First-principles data

tetragonal CdIn (I4_1md, #109) | PBEsol | density 7.89 g/cm³ | energy above competing phases 50 meV/atom | states at Fermi level 0.38 per eV per atom
monoclinic Cs4HgCdSn2 (C2/m, #12) | r2SCAN+rVV10 | energy of formation -0.33 eV per atom
rhombohedral LiBeAlO3 (R3m, #160) | r²SCAN | net moment 0.00 μB per atom
Zn4Be13S16 (C2) | r²SCAN | net moment 0.00 μB per atom
trigonal Pb4CuSe4Br (P3m1, #156) | HSEsol | volume 27.3 Å³ per atom
trigonal ZnBe5Te6 (P3m1, #156) | r²SCAN | net moment 0.00 μB per atom
monoclinic CaAlTiN3 (P2_1, #4) | r²SCAN | lattice thermal conductivity along a at 300 K by the Boltzmann equation in r2SCAN 15.22 W/(m K) | lattice thermal conductivity along b at 300 K by the Boltzmann equation in r2SCAN 18.36 W/(m K) | lattice thermal conductivity along c at 300 K by the Boltzmann equation in r2SCAN 16.28 W/(m K) | free path beyond which half of the heat is carried at 300 K by the Boltzmann equation in r2SCAN 92.2 nm | mean lattice thermal conductivity with one isotope of each element at 300 K by the Boltzmann equation in r2SCAN 16.81 W/(m K) | share of the heat-carrying phonons' scattering that is by four-phonon collisions at 300 K by the Boltzmann equation in r2SCAN 3.2 %
monoclinic TiP2O7(1 1 1) slab (Pc, #7) | r2SCAN+rVV10 (remark: may be polar) | surface energy 0.98 J/m²